DFT results

formula  case  method  remark  result
amorphous Al2O3 with 7.2 OH per nm²  C atom (bonded to H, N and C; one of 2 alike) of intact adsorbed pyridine, coverage 0.90 per nm²  HSE06 ΔSCF on r2SCAN+rVV10 geometries  one small patch, and a learned potential made the glass; the surface is metastable, as it has a lower form; less sure, as electrons probably drifted into a level that the hole pulls down  binding energy E_b of the carbon 1s level with respect to the vacuum level of the surface without adsorbates (calibrated to one measured line) 291.69 eV
Si0.5Ge0.5(100)-(2×1), with one H on each dimer atom  C atom (in C5H3F6O2; bonded to 2 C and O) of reacted hexafluoroacetylacetone (enol) (turned into C5H3F6O2 (with H from the slab, on Si)), coverage 0.82 per nm²  HSE06 ΔSCF on r2SCAN+rVV10 geometries  its lab check passed, but had no case like this; one random arrangement of the alloy; other products may be lower  binding energy E_b of the carbon 1s level with respect to the vacuum level of the surface without adsorbates (calibrated to one measured line) 291.72 eV
0.25 ML O(hcp)/Ru(0001)-(2×2)  C atom (bonded to H, 2 C and Ru; C-C 1.42 to 1.51 Å, C-Ru 2.21 Å; one of 3 alike) of intact adsorbed (benzene)(1,3-cyclohexadiene)ruthenium, at a coverage of 0.99/nm²  PBEsol ΔSCF on r2SCAN+rVV10 geometries  its lab check passed, but had no case like this; the hole is probably overscreened in this small cell  binding energy E_b of the carbon 1s level with respect to the Fermi energy after calibration to one experimental line 284.07 eV
bare Mo(110)  C atom (bonded to O and Mo, and to 3 Mo of the surface; C-O 1.25 Å, C-Mo 2.26 Å, C-surface Mo 2.07 to 2.62 Å) of intact adsorbed Mo(CO)6, coverage 0.89 per nm²  r2SCAN ΔSCF on r2SCAN+rVV10 geometries  its lab check passed, but had no case like this; partly dissociated, with a bond stretched by over 18%  binding energy E_b of the carbon 1s level with respect to the Fermi energy after calibration to one experimental line 284.92 eV
dehydrated amorphous SiO2 with strained, exposed Si sites and 1.4 free OH/nm²  C atom (bonded to 3 H and C) of intact adsorbed EtSH, at a coverage of 0.69/nm²  HSE06 ΔSCF on r2SCAN+rVV10 geometries  its lab check passed, but had no case like this; one small patch, and a learned potential made the glass; the surface is metastable, as it has a lower form; at best metastable, as a reacted form is lower  binding energy E_b of the carbon 1s level with respect to the vacuum level of the surface without adsorbates (calibrated to one measured line) 291.36 eV
hydroxylated monoclinic HfO2(-111) surface (2.3 terminal OH/nm², 2.3 bridging OH/nm²)  C atom (in C12H30HfN3; bonded to 2 H, N, C and Hf) of the adsorbed product of the step O-H* + Hf(NEt2)4 → O-Hf(NEt2)3* + HNEt2, at a coverage of 0.76/nm²  HSE06 ΔSCF on r2SCAN+rVV10 geometries  its lab check passed, but had no case like this; the product may have lower forms  binding energy E_b of the carbon 1s level with respect to the vacuum level of the surface without adsorbates (calibrated to one measured line) 290.77 eV
amorphous InGaZnO4 surface at a coverage of 6.9 OH per nm²  C atom (bonded to 3 H and Zn; one of 2 alike) of intact adsorbed ZnMe2, at a coverage of 0.86/nm²  r2SCAN ΔSCF on r2SCAN+rVV10 geometries  its lab check passed, but had no case like this; one small patch, and a learned potential made the glass; the surface is metastable, as it has a lower form  binding energy E_b of the carbon 1s level with respect to the vacuum level of the surface without adsorbates (calibrated to one measured line) 288.07 eV
gaseous tert-butylhydrazine (tBuNHNH2)  C atom (bonded to 3 H and C; one of 3 alike), isolated molecule  r2SCAN ΔSCF on r2SCAN+rVV10 geometries  -  C 1s photoelectron peak position on a vacuum-referenced binding-energy scale calibrated with one experimental line 290.21 eV; ΔBE(C 1s) vs. gas-phase CH4 (reference C bonded to 4 H) -0.63 eV; C 1s CLS in the initial-state approximation, relative to C bonded to 4 H in an isolated CH4 molecule 0.10 eV; core-hole screening part of the C 1s CLS relative to C coordinated to 4 H in an isolated CH4 molecule -0.73 eV